Computed values

1. amorphous InGaZnO4 with 6.9 OH groups/nm², surface O atom (bonded to Ga and In, and to Sn of the adsorbate; 0.3 Å below the adsorbate-free surface's top heavy atom) beside the adsorbed product of the step O-Sn(NMe2)3* + H2O → O-Sn(NMe2)2(OH)* + HNMe2 (earlier: Sn(NMe2)4 binds at O-H and loses NMe2 as HNMe2), at a coverage of 0.86/nm²: PBEsol ΔSCF on r²SCAN+rVV10 geometries (remark: its lab check passed, but had no case like this; one small patch, and a learned potential made the glass; the surface is metastable, as it has a lower form; the product may have lower forms) core-level O 1s binding energy (from the vacuum level of the adsorbate-free surface, calibrated to one measured line) 535.03 eV, core-level O 1s binding-energy shift (relative to the substrate's own line) 0.39 eV
2. InP(110) + 0.7 O/nm² (adsorbed on the bare surface), removal of one surface atom as InO(g), 1.47 nm² surface cell: RPBE//r²SCAN+rVV10 (remark: not checked against measurements; an upper bound; this coverage is unstable against its neighbours, or a lower structure was missed) removal energy (at the easiest site found, with any ligands taken from the surface) 4.57 eV
3. α-quartz SiO2 (P3221), S on O's site next to Zr on Si's site, in its lowest form at each charge: r²SCAN (remark: not checked against measurements) lowest principal value of the elastic dipole (positive if it expands the crystal) (charge 0) 2.7 eV, middle principal value of the elastic dipole (positive if it expands the crystal) (charge 0) 9.0 eV, highest principal value of the elastic dipole (positive if it expands the crystal) (charge 0) 17.3 eV
4. bare (100)-oriented TiN surface, one impact of a neutral 50 eV Ar atom, incident at 75° from the normal, on a line that passes 1.63 Å from N at the top and 1.45 Å from Ti 0.2 Å below the top, slab at 0 K, depths below the host's highest atom, negative above it: r²SCAN molecular dynamics (remark: one trajectory, not a mean) kinetic energy of the slab (at 0.8 fs) 0.00 eV, kinetic energy of the slab (at 5 fs) 0.00 eV, kinetic energy of the slab (at 9.2 fs) 0.00 eV, kinetic energy of the slab (at 13.4 fs) 0.00 eV, kinetic energy of the slab (at 17.6 fs) 0.00 eV, kinetic energy of the slab (at 21.8 fs) 0.00 eV
5. monoclinic HfO2 (P21/c), Nb on Hf's site next to Sr on Hf's site, charge -2, spin 1/2, about C1 symmetry, nucleus: Nb with 7 O at 1.93 to 2.32 Å, part of the defect and with the most spin: DD-PBE0 on HSE06 geometries (remark: not checked against measurements) quadrupole coupling eQVzz/h of ⁹³Nb -107 MHz
6. tetragonal Al3 Hf1 (I4/mmm), suspended 0.63 nm diameter [001]-oriented nanowire, Al3Ti-type (D022), 16 atoms per axial period, composition Al12Hf4, 300 K, transport along the wire: RPBE on rescaled r²SCAN geometries (remark: not checked against measurements; partly reconstructed from the ideal cut) ballistic conductance 0.825 G₀, ballistic conductance per cross-sectional area 0.203 ×10¹⁵ S/m², ratio to the bulk's ballistic conductance per area 0.438, ratio to the bulk's conductivity (at the same constant relaxation time) 0.180, share of the ballistic conductance in the majority spin channel 36 %
7. hydroxylated (0001) slab of wurtzite ZnO (bridging OH: 5.6 nm⁻²), surface O atom (bonded to Zn, and to C of the adsorbate; accepting an H bond from O; 0.6 Å above the adsorbate-free surface's top heavy atom) beside intact adsorbed CO, at a coverage of 0.92/nm²: HSE06 ΔSCF on r²SCAN+rVV10 geometries (remark: the slab has an unscreened polarization field; the slab's own field lowers the top's lines by roughly 0.2 eV against the substrate's; a bond of the surface opens) core-level O 1s binding energy (from the vacuum level of the adsorbate-free surface, calibrated to one measured line) 534.27 eV, core-level O 1s binding-energy shift (relative to the substrate's own line) 1.16 eV
8. ScN (Fm-3m), in tension along [110], other stresses relaxed: PBEsol (remark: past the first instability in r2SCAN) true tensile stress (at 37.5% tensile strain) 46.4 GPa